First-principles data

GdAlO3 (R-3c) (+1% uniaxial strain along [1-100]) was studied in PBE, where its net magnetic moment μ equals 1.40 μB per atom.

Within PBEsol, orthorhombic YCrO$_{3}$ (remark: not the ground state) is found to have a net magnetic moment μ of 0.60 μB per atom.

Within PBE, LaAgV2O6 (P4/mmm) is found to have a net magnetic moment μ of 0.20 μB per atom.

CuCrVO$_{4}$ (copper chromium vanadium oxide) (Imma) was studied in r²SCAN, where its net magnetic moment μ equals 0.00 μB per atom.

Within r²SCAN, SbFeNi$_{2}$O$_{6}$ (P2$_{1}$/c) is found to have a net magnetic moment μ of 0.10 μB per atom.

NbMoV$_{2}$O$_{8}$ (niobium molybdenum vanadium oxide) (Pmmm) (biaxial ε$_{∥}$ = -0.8%, (001) plane) was studied in PBE, where its net magnetic moment μ equals 0.32 μB per atom.

Within vdW-DF-cx, Fe2Au3Ni3 (P-4m2) is found to have a net magnetic moment μ of 1.00 μB per atom.

Within LDA, MnAu (Pm-3m) (-0.5% uniaxial strain along [001]) is found to have a net magnetic moment μ of 0.00 μB per atom.